DFT results

r2SCAN+rVV10 run on (110)-oriented cubic NiPdSnTi surface (F-43m, no. 216), 11.0 Å thick finished: surface formation energy = 1.70 J m-2
r2SCAN run on tetragonal Pt5SbSc (P4/mmm, no. 123) (remark: doubtful: the average over energy may be far from the value at the Fermi level itself, and can even change the other way) finished: average DOS within approximately ±0.4 eV of the Fermi level = 0.231 states/eV per atom